Computed values

Formula  Space group  System  Theory  Remark  Result
Ti5Sn3  P63/mcm  Cd substituting for Sn, 1 in 12  BEEF-vdW  -  DOS near EF (about ±0.4 eV) 0.976 states/eV per atom
MgFe6P4  P-6m2  -  WC  -  DOS near EF (about ±0.4 eV) 1.052 states/eV per atom
Hf3ZrNb2N6  P-6m2  neutral Hf vacancy (site 1 of 2), 48-atom cell  HISS  -  DOS near EF (about ±0.4 eV) 0.213 states/eV per atom
SrVSi2O7  P21/m  Al substituting for V, 1 in 4  LDA+U  doubtful: the moment doesn't fit the electron count, so bands are partly filled on this k-mesh  calculated largest Eg near the Fermi energy 2.076 eV; calculated ε(lowest unoccupied) − ε(highest occupied) 0.000 eV